Mg2FeRuB2 (space group F222) by DFT-r2SCAN -> total magnetic moment per atom 0.00 Bohr magnetons per atom
triclinic B1 Be1 Li1 O3 (space group P-1, No. 2) by DFT-r2SCAN -> total magnetic moment per atom 0.00 Bohr magnetons per atom